| Formula | Symmetry | Case | Functional | Result |
|---|---|---|---|---|
| Mg2Hf2SbAs | Cmcm | (001) plane strained biaxially by -1% | HSE | DOS near E_F (about ±0.4 eV) 0.364 states/eV per atom; strain energy 2.971 meV/atom; average in-plane stress (tensile positive) -2.222 GPa |
| InGaAs2 | R-3m | - | HSE | DOS near E_F (about ±0.4 eV) 0.443 states/eV per atom |
| La6Sn3Se2 | I4/mmm | - | r²SCAN | DOS near E_F (about ±0.4 eV) 0.577 states/eV per atom |
| Cr4GaTe4Se4 | F-43m | on the lattice of Mo4GaTe4Se4 | r²SCAN | DOS near E_F (about ±0.4 eV) 0.365 states/eV per atom; spin polarization near the Fermi level 70.25 %; highest spin magnetic moment among all atomic sites 2.508 Bohr magnetons |
| LuScNb2Si2 | Ima2 | - | GGA-PBEsol | DOS near E_F (about ±0.4 eV) 0.726 states/eV per atom |
| Y8GaSb3Te4 | R-3m | - | GAM | DOS near E_F (about ±0.4 eV) 0.361 states/eV per atom |
| BeAg2GeSe4 | Ama2 | - | GGA-PBEsol | DOS near E_F (about ±0.4 eV) 0.392 states/eV per atom |
| Hf4Mn2Ir4NiPtAl4 | I-42m | - | GGA-PBEsol | DOS near E_F (about ±0.4 eV) 0.487 states/eV per atom |